Computed values

At the r²SCAN level, CsCa(CO3)F in P-62m shows a Fröhlich polaron constant α of conduction electrons of 3.41, a stabilisation energy of the electron polaron of 162 meV, an electron polaron effective mass of 1.2 m0, a Fröhlich electron-phonon coupling parameter for holes of 10.2 and an average LO phonon energy of 45 meV.
At the r²SCAN level, lapieite (NiCuSbS3) shows a Fröhlich polaron constant α of conduction electrons of 0.371, a stabilisation energy of the electron polaron of 6.2 meV, an electron polaron effective mass of 0.63 m0, a Fröhlich electron-phonon coupling parameter for holes of 0.499, a polaron binding energy Ep (holes) of 8.2 meV and an effective mass of the hole polaron of 1.0 m0.